Simulation summary

At the DFT (r2SCAN) level, the (001) surface of Ag3Al [C2/c] (4.7 Å film) shows a work function of 4.45 eV.
According to DFT (r2SCAN), a (001) film of YPt4Ge (about 14 Å thick (on the ordered crystal's own axes)) has a work function of 3.80 eV.
At the DFT (PBEsol) level, the (112̄0) surface plane of In₂AuCoSb₂ [R3̄m] (t_film = 6.7 Å) shows a work function of 4.49 eV.
At the DFT (PBEsol) level, the (110) surface of GeTe2 [I-42d] (6.2 Å film) shows a work function of 4.62 eV.
According to optB88-vdW, the (101) surface plane of Hf₄CuGa [P4/mcc] (t_film = 8.1 Å) has a work function of 3.88 eV.
According to SOGGA, the (101̄0) surface plane of Zr₆CN₂ [P3̄1m] (t_film = 9.8 Å) has a work function of 3.05 eV.
At the r²SCAN+rVV10 level, the (100) surface plane of TiSi (titanium monosilicide) [Cmmm] (t_film = 16.2 Å) shows a work function of 3.90 eV.
According to hybrid DFT (HSE06), the (101̄0) surface plane of La₃CoAl₃Sn₂ [P6̄2m] (t_film = 12.8 Å) has a work function of 3.11 eV.